Measurements on V2O5 (Pmmn) find a cohesive energy of 5.56 eV per atom. Measurements on V2O5 (orthorhombic, Pmmn) find a density of 3.35 g/cm³ (theoretical density). r²SCAN+rVV10 gives V2O5 (space group Pnma) a D_calc of 3.49 g/cc, an energy relative to competing phases of 26 meV/atom and an E_coh per atom of 5.93 eV per atom.